Simulation summary

[r2SCAN meta-GGA] Hf15N16 [Im-3m]: volume per atom = 11.8 A^3/atom
[r2SCAN+rVV10] Ba3AlO3NH2 [Fmm2]: volume per atom = 15.4 A^3/atom